Crystal; System; Functional; Remark; Result
substitutional Re on the Cu site in amorphous Cu50Ta50; mean over sites; RPBE on r2SCAN geometries; "not checked against measurements; a learned potential made the glass; only 2 sites gave a value"; substitutional energy with respect to bulk rhenium and bulk copper -0.12 eV
initially clean m-ZrO2(001) after O → 2 Cl exchange at 5.6 O/nm² (rearranged structure); 1.07 nm² cell; HSE06//r2SCAN+rVV10; a rebuilt layer, which a real surface needn't reach; shift of the vacuum level from the unmodified surface, relative to the potential deep in the slab 0.83 eV